{"compound": "cobalt triphosphide", "space_group": "Im-3, cubic", "system": "N in an interstitial position", "method": "r²SCAN", "V(host + one N atom) − V(host) [Å3]": 8.1, "difference in total cell magnetic moment (with minus without one interstitial N atom) [Bohr magnetons]": 0.97}
{"compound": "Cu5Ge2", "space_group": "Cmcm, orthorhombic", "system": "N in an interstitial position", "method": "r²SCAN", "V(host + one N atom) − V(host) [Å3]": 9.9, "difference in total cell magnetic moment (with minus without one interstitial N atom) [Bohr magnetons]": 0.00}
{"compound": "Ti7SiN8", "space_group": "Fm-3m, cubic", "system": "interstitial N", "method": "r²SCAN", "V(host + one N atom) − V(host) [Å3]": 14.5, "difference in total cell magnetic moment (with minus without one interstitial N atom) [Bohr magnetons]": 0.57}
{"compound": "ScFeB4", "space_group": "Pbam", "system": "interstitial N", "method": "r²SCAN", "V(host + one N atom) − V(host) [Å3]": 12.2, "difference in total cell magnetic moment (with minus without one interstitial N atom) [Bohr magnetons]": 0.17}
{"compound": "ordered Cd0.8Zn0.2O", "space_group": "R3m, rhombohedral", "system": "N in an interstitial position", "method": "r²SCAN", "V(host + one N atom) − V(host) [Å3]": 18.9, "difference in total cell magnetic moment (with minus without one interstitial N atom) [Bohr magnetons]": 2.01}
{"compound": "rock-salt InP", "space_group": "Fm-3m", "system": "interstitial N", "method": "r²SCAN", "V(host + one N atom) − V(host) [Å3]": 10.8, "difference in total cell magnetic moment (with minus without one interstitial N atom) [Bohr magnetons]": 0.00}
{"compound": "Zr8C4O3", "space_group": "C2/m, monoclinic", "system": "N in an interstitial position", "method": "r²SCAN", "remark": "with one O atom pushed out of its site", "V(host + one N atom) − V(host) [Å3]": 0.2}
{"compound": "TaW", "space_group": "Fd-3m, cubic", "system": "N in an interstitial position", "method": "BEEF-vdW", "V(host + one N atom) − V(host) [Å3]": 7.7, "difference in total cell magnetic moment (with minus without one interstitial N atom) [Bohr magnetons]": 0.00}
{"compound": "half-Heusler NiZnSb", "system": "N in an interstitial position", "method": "r²SCAN", "V(host + one N atom) − V(host) [Å3]": 14.2, "difference in total cell magnetic moment (with minus without one interstitial N atom) [Bohr magnetons]": 0.00}
{"compound": "γ-Ca2SiO4", "space_group": "Pnma", "system": "interstitial N", "method": "r²SCAN", "V(host + one N atom) − V(host) [Å3]": 8.0, "difference in total cell magnetic moment (with minus without one interstitial N atom) [Bohr magnetons]": 1}
{"compound": "Mg2As2O7·2H2O", "space_group": "P2_1/c, monoclinic", "system": "N in an interstitial position", "method": "r²SCAN", "remark": "with one O atom pushed out of its site", "V(host + one N atom) − V(host) [Å3]": 17.7}
{"compound": "GaGe2Sb", "space_group": "I-42d, tetragonal", "system": "N in an interstitial position", "method": "r2SCAN+rVV10", "V(host + one N atom) − V(host) [Å3]": 7.4, "difference in total cell magnetic moment (with minus without one interstitial N atom) [Bohr magnetons]": 0.00}
{"compound": "Ga2SiTe", "space_group": "I-42d, tetragonal", "system": "N in an interstitial position", "method": "r2SCAN+rVV10", "V(host + one N atom) − V(host) [Å3]": 3.6, "difference in total cell magnetic moment (with minus without one interstitial N atom) [Bohr magnetons]": 1}
{"compound": "GdScO2", "space_group": "R-3m", "system": "interstitial N", "method": "r²SCAN", "V(host + one N atom) − V(host) [Å3]": 2.5, "difference in total cell magnetic moment (with minus without one interstitial N atom) [Bohr magnetons]": 0.26}
{"compound": "Na2CdGe2Se6", "space_group": "Cc, monoclinic", "system": "N in an interstitial position", "method": "r2SCAN+rVV10", "V(host + one N atom) − V(host) [Å3]": 7.8, "difference in total cell magnetic moment (with minus without one interstitial N atom) [Bohr magnetons]": 1}
{"compound": "ordered Sn0.5Ge0.25Si0.25", "space_group": "I-42d, tetragonal", "system": "N in an interstitial position", "method": "r²SCAN", "V(host + one N atom) − V(host) [Å3]": 4.4, "difference in total cell magnetic moment (with minus without one interstitial N atom) [Bohr magnetons]": 0.98}